With RPBE on r²SCAN geometries, we obtain for Sb at an Ta site in a-TaC (site-averaged) (remark: not checked against measurements; a learned potential made the glass; other atoms move most in some hops; sites were chosen for an easy hop of the host's atom) a vacancy-mediated migration barrier into an adjacent Ta vacancy of 0.84 eV and an E$_a$(vacancy hop) − E$_a$(Ta self-hop), from barrier difference minus vacancy binding of -1.27 eV. Calculations on Pd on Ta's site in amorphous Ta50C25N25 (mean over sites) with r2SCAN (remark: not checked against measurements; a learned potential made the glass; some hops end in hardly any well; sites were chosen for an easy hop of the host's atom) yield a vacancy-mediated migration barrier into an adjacent Ta vacancy of 0.20 eV.